r²SCAN+rVV10 gives P21/c ZrO2 (epitaxially strained to the (011) plane of the polar phase at +2% biaxial strain, in its own lowest-energy orientation) an average transverse effective charge Z*T of Zr of 5.33 e and an average transverse effective charge Z*T of O of -2.66 e.